Simulation summary

With PET-OMAD-S (machine-learned potential), we obtain for Sn7Ge (P-43m) a volume of 33.2 Å³ per atom.